DFT results

GGA-PBEsol run on monoclinic Ni8Fe2Nb (C2/m, #12) finished: E_f = -0.12 eV atom⁻¹
HSE06+D3 run on C4H6N2S2Sn (Pmmn), at 3 GPa finished: effective mass of electrons = 0.85 mₑ
SevenNet-l3i5 (machine-learned potential) run on orthorhombic In2RhCa (Cmcm, #63) finished: isotropic shear modulus μ (Hill approximation) = 15.12 GPa, aggregate Young's modulus Y (VRH) = 42.13 GPa, ν (Hill average) = 0.393, polycrystalline longitudinal elastic wave velocity v_l = 3.560 km/s, polycrystalline transverse sound velocity = 1.494 km/s, θ_D^el = 177.3 K
GGA-PBEsol run on monoclinic CuBSSe (Cc, #9), at a pressure of 4 GPa finished: V/N = 14.6 A^3/atom